Ru(0001), with a quarter layer of O in hcp hollows (2×2), reaction Hf(OtBu)4 → Hf(OtBu)3* + OtBu* (Hf(OtBu)4 = tetrakis(tert-butoxo)hafnium), 1.76 nm² cell, gas at 10 Pa by transition-state theory on optB88-vdW//r2SCAN+rVV10 (remark: r2SCAN+rVV10 missed its lab check on sticking probabilities; the saddle covers only part of the step; the saddle may be that of another motion) => log10 of the back-reaction rate constant in s⁻¹ at 250 °C 0.5
amorphous SiO2 film surface with an areal OH density of 4.1/nm², MoO2Cl2 adsorbed on a full inhibitor layer of (dimethylamino)dimethyl(octyl)silane (bound by SiMe2(nOct)(NMe2) + H* → SiC10H23* + C2H7N; 2.8 per nm²), surface cell area 1.45 nm² by r2SCAN+rVV10 (remark: one patch of a glass that a learned potential made; the slab has a lower form) => shortest O–H distance between the molecule and an inhibitor (O in the molecule, H in the inhibitor) 2.52 angstrom, vertical position of the precursor's Mo atom relative to the topmost non-hydrogen atom of the unperturbed layer, positive above -3.8 angstrom, Bader net charge of the adsorbate -0.02 e
clean (100) surface of TiN, reaction [C2H5S]* + Ru(tmm)(CO)3 → [C2H5S]Ru(tmm)(CO)2* + CO (Ru(tmm)(CO)3 = tricarbonyl(trimethylenemethane)ruthenium) at a full inhibitor layer of diethyl sulfide (bound by Et2S → C2H5S* + C2H5*; 2.2 per nm²), less one molecule per cell,, surface cell area 1.78 nm² by rev-vdW-DF2//r2SCAN+rVV10 (remark: not checked against measurements) => reaction energy from the separated reactants to the adsorbed products -0.16 eV
Mo(110), with half a layer of O in threefold hollows (2×1), reaction MoO2Cl2 → MoO2Cl* + Cl* at a full inhibitor layer of aniline (bound by aniline → C6H6N* + ½ H2; 3.9 per nm²), 1.82 nm² cell, gas at 10 Pa by transition-state theory on r2SCAN+rVV10 (remark: not checked against measurements; from a constrained structure, not a true saddle; the inhibitors move aside, over an unknown barrier; the top may be a constrained point on the way into the layer; with estimated vibrations) => log10(ν / s⁻¹) of the reaction out of the adsorbed state at 400 °C 12.2, log k (base 10, k in s⁻¹) for the surface reaction from the adsorbed state at 400 °C 6.3
bare W(110), SiH2I2 adsorbed on a full inhibitor layer of butanethiol (bound by BuSH → C4H9S* + ½ H2; 6.1 per nm²), less one molecule per cell,, 1.48 nm² cell by transition-state theory on optB88-vdW//r2SCAN+rVV10 (remark: not checked against measurements; the reference layer relaxed to a lower form; with estimated vibrations) => log10 of the rate constant for non-dissociative desorption in s⁻¹ at 250 °C 12.9
amorphous HfO2 film surface with an areal OH density of 6.7/nm², bis(cyclopentadienyl)cobalt adsorbed, surface cell area 1.19 nm² by r2SCAN+rVV10 (remark: not checked against measurements; one patch of a glass that a learned potential made) => adsorption energy of the intact molecule, negative when bound -1.05 eV
bare copper(111), reaction [C4H9S]* + Ru(acac)2(CO)2 → acac* + [C4H9S]Ru(acac)(CO)2 (Ru(acac)2(CO)2 = bis(acetylacetonato)dicarbonylruthenium) at a full inhibitor layer of butanethiol (bound by BuSH → C4H9S* + ½ H2; 6.1 per nm²), surface cell area 1.48 nm² by optB88-vdW//r2SCAN+rVV10 (remark: not checked against measurements; a structure isn't fully relaxed; a surface atom is drawn up, over an unknown barrier; an inhibitor lifts off the surface, over an unknown barrier; from a constrained structure, not a true saddle) => transition-state level, with the zero of energy at the separated reactants 3.24 eV, surface reaction barrier starting from the adsorbed state 3.87 eV
a-Si3N4 with 4.3 NH2/nm² and 4.3 NH/nm², reaction [C9H21NO3Si]H* + Hf(NMe2)4 → [C9H21NO3Si]Hf(NMe2)3* + HNMe2 (Hf(NMe2)4 = tetrakis(dimethylamido)hafnium) at a full inhibitor layer of (3-aminopropyl)triethoxysilane (bound by APTES → SiC9H22NO3* + H*; 1.7 per nm²), less one molecule per cell,, surface cell area 1.16 nm² by r2SCAN+rVV10 (remark: not checked against measurements; its edge-sharing tetrahedra may be unusually reactive; one patch of a glass that a learned potential made; the slab has a lower form) => transition-state level, with the zero of energy at the separated reactants 0.52 eV, surface reaction barrier starting from the adsorbed state 1.60 eV, reaction energy from the separated reactants to the adsorbed products -0.11 eV, net reaction energy with reactants and products at infinite separation -0.30 eV